DFT results

PbSn₄ZnSe₆ (lead tin zinc selenide) (space group P2/m, monoclinic) by LAK (remark: doubtful: it includes the strain energy of another functional's geometry) -> formation energy per atom -0.4 eV atom⁻¹
ordered Cd₂Mg₀.₅Hg₀.₅BeTe₄ (space group Imm2, orthorhombic), shear strain of +1.2% between the [001] and [010] directions by PET-OMat-S (machine-learned potential) -> energy difference ΔE with respect to the unstrained lattice 0.331 meV per atom, shear stress τ 0.272 GPa